crystal	space group	system	theory	remark	result	lab value
Fe2P-type barium iodide	-	$\mathrm{Se_{I}}$ defect (4-fold site), doped with 16.7% selenium	GGA-PBE	-	unit cell dimension a 9.235 Å; unit cell dimension c 5.251 Å; ⟨d⟩ from the doped site to its 4 NNs 3.245 Å; ΔV/V (per-atom volumes) -3.521 %	-
CdHgSe2	P3m1	(11-20) surface, 4.4 Å film	r2SCAN+D4	-	ionisation energy 5.9 eV	-
2H-aluminum phosphide	-	(10-10) facet, t$_{film}$ = 6.7 Å	HSE	-	E$_{vac}$ − E$_{CBM}$ 3.7 eV	-
LaLuY$_{2}$N$_{3}$F$_{3}$	#6	-	r²SCAN	doubtful: it includes the strain energy of another functional's geometry	formation energy from the elements -2.8 eV atom⁻¹	-
TaGe$_{2}$ (tantalum digermanide)	#153	-	r²SCAN	-	unit cell dimension a 4.973 Å; unit cell dimension c 6.743 Å	-
TiGeSb	#129	(100) facet, t$_{film}$ = 7.4 Å	SevenNet-0 (machine-learned potential)	-	surface energy σ 1.0 J/m2	-
FePd (iron palladium)	#166	-	GGA-PBE	-	mean density of states in a window of roughly ±0.4 eV centred on E$_{F}$ 0.968 states/eV per atom; spin polarisation in the vicinity of the Fermi level -64.69 %; largest atomic spin magnetic moment 2.956 μB	FePd (CuAuI type, P4/mmm): ordered moment = 2.85 μB (for Fe)
YCuAs$_{2}$	#129	-	GGA-PBE	-	mean density of states in a window of roughly ±0.4 eV centred on E$_{F}$ 0.237 states/eV per atom	-
In$_{3}$NPAs	#44	-	GGA-PBEsol	-	unit cell dimension a 4.010 Å; lattice parameter b 4.014 Å; unit cell dimension c 16.74 Å	-
β-Si3N4	P63/m	(0001) surface, 7.3 Å film	r²SCAN	-	ionisation energy 6.0 eV	-
ordered Sn$_{0.375}$Si$_{0.625}$	#160	$\mathrm{Al_{Sn}}$ defect (site 1 of 3), substituted fraction x = 1/12	GGA-PBE	-	mean density of states in a window of roughly ±0.4 eV centred on E$_{F}$ 0.114 states/eV per atom	-
CoNiAs2	P-3m1	(11-20) surface, 9.0 Å film	GGA-PBEsol	-	calculated band gap 0.0 eV	-
GaAlO3	R-3	-	DFT-LDA	doubtful: it includes the strain energy of another functional's geometry	formation energy from the elements -2.8 eV atom⁻¹	-
BN (boron nitride)	-	2D sheet	PBE+D4	-	ionisation energy 5.8 eV	-
Ni$_{6}$In$_{2}$BiSb	#25	-	GGA-PBE	-	mean density of states in a window of roughly ±0.4 eV centred on E$_{F}$ 0.590 states/eV per atom	-
2H-silicon carbide	#186	(10-10) facet, H-passivated thin film, t = 10.7 Å	r²SCAN	-	calculated smallest valence-to-conduction band gap at the same k-point 3.452 eV	bulk SiC (3C, F-43m): smallest direct gap = 6.0 eV (298 K)